Simulation summary

DFT (r2SCAN) predicts that a vacancy of Pd in amorphous Pd80Si20 (mean over sites) (remark: not checked against measurements; a learned potential made the glass; sites were chosen for an easy hop of the host's atom) has an activation barrier for an adjacent Pd atom to fill the vacancy of 0.32 eV.